Simulation summary

With HSE06, we obtain for hexagonal HfZrAl [P6_3/mmc, No. 194] (remark: without LO-TO splitting) a highest zone-center phonon of 303 cm⁻¹.
Calculations on hexagonal NaZnP [P-6m2, No. 187] with PBEsol (remark: without LO-TO splitting) yield a highest zone-center phonon of 351 cm⁻¹.
With r2SCAN, we obtain for monoclinic Na2Ge2O5 [C2/m, No. 12] (constrained to the Na2Ti2O5 lattice) (remark: without LO-TO splitting) a highest zone-center phonon of 869 cm⁻¹.
With SevenNet-l3i5 (machine-learned potential), we obtain for CdZnS2 [Pmn21] (on the lattice of HgZnS2) (remark: without LO-TO splitting) a highest zone-center phonon of 290 cm⁻¹.
Calculations on trigonal MgCd3S3Se [P3m1, No. 156] (-1.2% (0001) biaxial strain) with r2SCAN (remark: without LO-TO splitting) yield a highest zone-center phonon of 330 cm⁻¹.
With PBEsol, we obtain for SrV2PdS8 [P-3] (remark: without LO-TO splitting) a highest zone-center phonon of 522 cm⁻¹.
With HISS, we obtain for Ti2Ni [I4/mmm] (+2.4% biaxial strain in the (001) plane, other dimensions held) (remark: without LO-TO splitting) a highest zone-center phonon of 319 cm⁻¹.
Calculations on HfZrLi2 [P4mm] with PBEsol (remark: without LO-TO splitting) yield a highest zone-center phonon of 342 cm⁻¹.
Calculations on MoSiC2 [Pmn21] with MACE-MPA-0 (machine-learned potential) (remark: without LO-TO splitting) yield a highest zone-center phonon of 648 cm⁻¹.
Calculations on tetragonal LaV2Si2C [P4/mmm, No. 123] with PET-OMAD-S (machine-learned potential) (remark: without LO-TO splitting) yield a highest zone-center phonon of 607 cm⁻¹.
Calculations on Ta2CrIr [P4/mmm] with MACE-MPA-0 (machine-learned potential) (remark: without LO-TO splitting) yield a highest zone-center phonon of 196 cm⁻¹.
Calculations on tetragonal Bi2O2Se [I4/mmm, No. 139] (-1.5% (110) biaxial strain) with PBEsol (remark: without LO-TO splitting) yield a highest zone-center phonon of 457 cm⁻¹.
Calculations on monoclinic ordered Ge0.625Si0.375 [Cm, No. 8] with r2SCAN (remark: without LO-TO splitting) yield a highest zone-center phonon of 410 cm⁻¹.
With PBEsol, we obtain for trigonal MgAs2O6 [P-31m, No. 162] (-1.6% uniaxial strain parallel to [11-20]) (remark: without LO-TO splitting) a highest zone-center phonon of 734 cm⁻¹.
Calculations on rhombohedral Pt3Si2 [R-3m, No. 166] with MACE-MPA-0 (machine-learned potential) (remark: without LO-TO splitting) yield a highest zone-center phonon of 460 cm⁻¹.
Calculations on tetragonal In2AlAs2Sb [I-4m2, No. 119] (at 1.5 gigapascals) with r2SCAN (remark: without LO-TO splitting) yield a highest zone-center phonon of 338 cm⁻¹.
With PET-OMAD-S (machine-learned potential), we obtain for monoclinic Cu3Ga2 [C2/m, No. 12] (remark: without LO-TO splitting) a highest zone-center phonon of 209 cm⁻¹.
Calculations on tetragonal ordered AuBr0.5I0.5 [P-42_1m, No. 113] (-0.5% uniaxial strain parallel to [110]) with HSE06+D3(BJ) (remark: without LO-TO splitting) yield a highest zone-center phonon of 239 cm⁻¹.
Calculations on cubic Cs2SrRuO6 [Fm-3m, No. 225] with PET-OMat-S (machine-learned potential) (remark: without LO-TO splitting) yield a highest zone-center phonon of 720 cm⁻¹.
Calculations on cubic CaLi [Pm-3m, No. 221] with LDA (remark: without LO-TO splitting) yield a highest zone-center phonon of 270 cm⁻¹.
With r2SCAN, we obtain for AlNbO4 [Pnc2] (remark: without LO-TO splitting) a highest zone-center phonon of 883 cm⁻¹.
With PET-OMat-S (machine-learned potential), we obtain for trigonal Ga6P5Sb [P3m1, No. 156] (remark: without LO-TO splitting) a highest zone-center phonon of 362 cm⁻¹.
With HSE06, we obtain for rhombohedral Ta2Cr3Mn [R-3m, No. 166] (remark: without LO-TO splitting) a highest zone-center phonon of 400 cm⁻¹.
With r2SCAN, we obtain for delafossite ScCuO2 [R-3m] (-2.4% uniaxial strain along [0001]) (remark: without LO-TO splitting) a highest zone-center phonon of 734 cm⁻¹.
With r2SCAN, we obtain for orthorhombic ordered Na0.8K0.2I [Immm, No. 71] (remark: without LO-TO splitting) a highest zone-center phonon of 160 cm⁻¹.
With r2SCAN, we obtain for rhombohedral BaSiO3 [R-3m, No. 166] (+1.2% (11-20) biaxial strain) (remark: without LO-TO splitting) a highest zone-center phonon of 784 cm⁻¹.
With PET-OMat-S (machine-learned potential), we obtain for tetragonal Ti5Cu3 [P-4m2, No. 115] (remark: without LO-TO splitting) a highest zone-center phonon of 296 cm⁻¹.
With PBEsol, we obtain for monoclinic AlIn3P3As [Pm, No. 6] (remark: without LO-TO splitting) a highest zone-center phonon of 400 cm⁻¹.
Calculations on orthorhombic SiGe2 [Pnnm, No. 58] with PBEsol (remark: without LO-TO splitting) yield a highest zone-center phonon of 324 cm⁻¹.
With PBEsol, we obtain for tetragonal MgCd2Zn2Te5 [I-4m2, No. 119] (remark: without LO-TO splitting) a highest zone-center phonon of 281 cm⁻¹.
With r2SCAN, we obtain for tetragonal Ti2VSi2 [P4/mbm, No. 127] (-1% uniaxial strain parallel to [110]) (remark: without LO-TO splitting) a highest zone-center phonon of 502 cm⁻¹.
With r2SCAN, we obtain for orthorhombic AgPS [Pnma, No. 62] (+2.4% (001) biaxial strain) (remark: without LO-TO splitting) a highest zone-center phonon of 515 cm⁻¹.